DFT results

With GFN1-xTB (tight binding), we obtain for CSi$_{3}$ (P3m1) ((0001) in-plane biaxial strain of +1.2%) a mean atomic volume of 16.5 Å³/atom.
Calculations on GeTiO$_{4}$ (Cmmm) with PW91 yield an electron band mass of 0.56 m0.
With DFT-PBEsol, we obtain for Ag$_{2}$CuSn (Pmm2) ((001) in-plane biaxial strain of +1.6%) a mean atomic volume of 17.0 Å³/atom.
With DFT-PBEsol, we obtain for PbHfNSb (P3m1) an enthalpy of formation of -0.66 eV atom⁻¹.
With PET-OMat-S (machine-learned potential), we obtain for Sc$_{3}$AlN$_{4}$ (P$\bar{6}$m2) a mean atomic volume of 12.8 Å³/atom.
Calculations on CdMn$_{2}$Te$_{3}$ (P3m1) ([0001] axis strained uniaxially by -2%) with DFT-PBE yield an average strain perpendicular to the loading direction of 0.712 %.
With DFT-PBE, we obtain for SiGe (P3m1) (+1.6% biaxial strain in the (0001) plane) a mean atomic volume of 22.7 Å³/atom.
Calculations on PdSbI (Pca21) (-3% biaxial strain in the (001) plane) with PBE+D3(BJ) yield a computed E$_{gap}$ of 0.00 eV.